Simulation summary

[r2SCAN molecular dynamics] hydroxylated monoclinic HfO2(-111) surface (terminal OH 2.3 nm⁻², bridging OH 2.3 nm⁻²) after OH-to-Br substitution of 3.1 nm⁻², recoil ejection of HfBr from the surface, outward-normal kick to the whole HfBr group incl. shared ligands, 5 Hf-O, 1 Hf-Br and 1 Br-Hf bonds to the surface, Hf 2.05 Å below the highest atom, 1.31 nm² cell, 0 K, one trajectory, 23.82 eV recoil, departing fragment = kicked atoms plus ligands that stayed on them, minus any that broke away: force pulling the departing fragment back (at 13.3 fs) = 5.60 eV/Å, force pulling the departing fragment back (at 25.3 fs) = 6.86 eV/Å, force pulling the departing fragment back (at 38.8 fs) = 6.66 eV/Å, force pulling the departing fragment back (at 55.3 fs) = 6.59 eV/Å, force pulling the departing fragment back (at 73.3 fs) = 7.44 eV/Å, force pulling the departing fragment back (at 94.3 fs) = 7.61 eV/Å